[r2SCAN+rVV10] Th3Ni3As4 (I-43d): net magnetization = 0.00 μ_B/atom
[r²SCAN] EuGeSi (P-3m1, no. 164): net magnetization = 0.00 μ_B/atom
[r2SCAN+rVV10] NaAgBr4 (P-1, no. 2): net magnetization = 0.00 μ_B/atom
[GGA-PBE] SmThAs2S2 (P4mm, no. 99) (remark: 4f moments left out): net magnetization = 0.00 μ_B/atom
[r²SCAN] HfNbF6 (Fm-3m, no. 225): net magnetization = 0.00 μ_B/atom
[HSE] LiYSiO4 (I-4, no. 82): net magnetization = 0.00 μ_B/atom
[GGA-PBE] Sc2Pt2SnTe (I-42d, no. 122): net magnetization = 0.00 μ_B/atom
[r2SCAN+rVV10] Tl6Au5Te6 (P-1, no. 2): net magnetization = 0.00 μ_B/atom
[HSEsol] Sr2PI (P63/mmc, no. 194): net magnetization = 0.00 μ_B/atom
[r2SCAN+D4] 3R-MoSe2 (R3m): net magnetization = 0.00 μ_B/atom
[GGA-PBE] Y2Ta3Si4 (P21/c, no. 14): net magnetization = 0.00 μ_B/atom
[r²SCAN] Cu4TiTe4 (R3m): net magnetization = 0.00 μ_B/atom